DFT results

## bare Cu(111) surface, MoOCl4 adsorbed, 0.88 nm² supercell
transition-state theory on optB88-vdW//r2SCAN+rVV10 results
remark: not checked against measurements
kB T² d ln k_des/dT for molecular desorption at 250 °C: 2.15 eV
log10 of the molecular desorption rate constant in s⁻¹ at 150 °C: -8.6
log10 of the molecular desorption rate constant in s⁻¹ at 250 °C: -3.7
log10 of the molecular desorption rate constant in s⁻¹ at 350 °C: -0.4
log10 of the molecular desorption rate constant in s⁻¹ at 450 °C: 2.0

## free-standing slab model of the anatase (I41/amd) TiO2 (001) surface containing 6 cation layers, (2×2) surface cell of 57 Å², 3 HF adsorbed per side
LDA on r2SCAN+rVV10 geometries results
remark: not checked against measurements
γ_surf (mean of both faces, relative to the crystal and free HF at 0 K): -0.35 J/m²
adsorption energy per HF relative to the bare film (negative if favorable): -1.993 eV

## ion-pair production in the gas phase (e + YCl2(SH) → YCl(SH)⁺ + Cl⁻ + e)
r2SCAN-D4//ωB97X-D3(BJ) results
remark: not checked against measurements
Eth (thermochemical, 0 K): 8.10 eV

## amorphous SiO2 surface with an OH density of 4.1 nm⁻², MoO2Cl2 adsorbed on a full inhibitor layer of 1,2,4-triazole (bound by triazole + OH* → C2H2N3* + H2O; 3.4 per nm²), 1.45 nm² supercell
optB88-vdW//r2SCAN+rVV10 results
remark: not checked against measurements; one patch of a glass that a learned potential made; the slab has a lower form
adsorption energy of the intact molecule, negative when bound: -1.10 eV